Computed values

Calculations on an O atom (bonded to 2 In, 1 Ga and 1 Zn at 2.00 to 2.16 Å) in InGaZnO4 (amorphous, low density, 5.53 g/cm³) (quenched sample no. 6, free of defects) with r2SCAN with semicore states (remark: such values missed their lab check; a learned potential made the glass) yield a nuclear quadrupole coupling constant C_Q of ¹⁷O of -3.03 MHz.